At the LAK on r²SCAN geometries level, an O atom (bonded to 3 In; 2.53 Å from the defect) at an O vacancy holding one H (charge +1; as H on metal; the missing O was bonded to 3 In and 1 Ga; nearest metals In at 1.9 Å, In at 2.1 Å, Ga at 2.4 Å, In at 2.4 Å and Ga at 3.3 Å) in amorphous InGaZnO4 (a-InGaZnO4) (remark: such values missed their lab check; a learned potential made the glass; includes a lasting rearrangement of the glass) shows a ¹⁷O NMR quadrupolar coupling parameter C_Q of 5.20 MHz.